First-principles data

When the reaction BCl2* → BCl* + Cl* on Rh(211) is calculated with RPBE//rev-vdW-DF2 (remark: the top lies below the separated reactants or products), the reaction barrier measured from the adsorbed reactant is -0.01 eV. We ran RPBE//rev-vdW-DF2 on the reaction Ti(CH3CH(CH3)O)2(NH3)* → Ti(CH3CH(CH3)O)(NH3)* + CH3CH(CH3)O* on N/Ti-terminated TiN(100) and found that its reaction barrier measured from the adsorbed reactant is 1.30 eV. When the reaction Mo(PhMe)* → Mo* + PhMe* on Mo(110) is calculated with optB88-vdW//rev-vdW-DF2 (remark: the same calculation in rev-vdW-DF2 missed its lab check), the reaction barrier measured from the adsorbed reactant is 0.32 eV. We ran rev-vdW-DF2 on CH3CHOH(a) → CH3CHO(a) + H(a) on the Ru(0001) facet (remark: this method missed its lab check) and found that its reaction barrier measured from the adsorbed reactant is 0.71 eV. When the reaction RuCl(CO)* → RuCl* + CO* on Al-terminated RuAl(100) precovered with 5.6 C per nm² (1.07 nm² cell) is calculated with RPBE//rev-vdW-DF2 (remark: the surface itself rearranges; the layer rearranges into a higher form than its reference, and a lower one may exist; the barrier may be too high, as the path starts above the reactants' lowest state; the barrier may be too low, as DFT didn't follow the whole path), the reaction barrier measured from the adsorbed reactant is 1.54 eV and the Ea of the reverse step, with the products adsorbed apart as the reference is 1.43 eV. When the reaction cyclo[CH(SiI)CHCHCHCH]* → cyclo[CH(Si)CHCHCHCH]* + I* on Si-terminated Mo3Si(110) is calculated with optB88-vdW//rev-vdW-DF2 (remark: the same calculation in rev-vdW-DF2 missed its lab check), the reaction barrier measured from the adsorbed reactant is 0.19 eV. We ran r2SCAN+rVV10//rev-vdW-DF2 on the reaction CH3CH(CH3)N* → CH3C(CH3)N* + H* on Ni(111) (remark: the same calculation in rev-vdW-DF2 missed its lab check) and found that its reaction barrier measured from the adsorbed reactant is 0.64 eV. We ran rev-vdW-DF2 on the elementary step H2O* + * → OH* + H* on NiSi2(111) with Si termination (remark: this method missed its lab check) and found that its reaction barrier measured from the adsorbed reactant is 0.49 eV and its TS energy vs. gas-phase reactant is 0.23 eV. We ran r2SCAN+rVV10//rev-vdW-DF2 on the reaction C2H6* → 2 CH3* on Si/Ti-terminated C54-TiSi2(131) (axes a < b < c) (remark: the same calculation in rev-vdW-DF2 missed its lab check) and found that its reaction barrier measured from the adsorbed reactant is 2.28 eV and its TS energy vs. gas-phase reactant is 1.63 eV. When Cl transfer from adsorbed SiHCl3 to the Mo/Si-terminated tetragonal MoSi2(110) surface to give SiHCl2* and Cl* is calculated with RPBE//rev-vdW-DF2, the reaction barrier measured from the adsorbed reactant is 0.20 eV and the TS energy vs. gas-phase reactant is -0.48 eV. We ran optB88-vdW//rev-vdW-DF2 on the splitting of CHCHCC* into C2H2* and C2* on the CoSi2(111) surface with silicon as the outermost layer (remark: the same calculation in rev-vdW-DF2 missed its lab check) and found that its reaction barrier measured from the adsorbed reactant is 1.07 eV. We ran rev-vdW-DF2 on the reaction SiH2OC(CH3)(CHC(CH3)(O))* → acac* + SiH2* on Cu(111) (acac: acetylacetonate) (remark: this method missed its lab check) and found that its reaction barrier measured from the adsorbed reactant is 0.82 eV. When the reaction Al(CH3)2(Cp)* → Al(CH3)2* + (Cp)* on Al-terminated θ-CuAl2(001) is calculated with optB88-vdW//rev-vdW-DF2 (remark: the same calculation in rev-vdW-DF2 missed its lab check; DFT didn't follow the whole path), the reaction barrier measured from the adsorbed reactant is 0.09 eV and the TS energy vs. gas-phase reactant is -0.92 eV.